Simulation summary

[HSE06] MgSb2S4 [Pnma]: calculated direct band gap = 1.93 eV
[HSE06] AlSiO₂N [Cc]: calculated direct band gap = 6.06 eV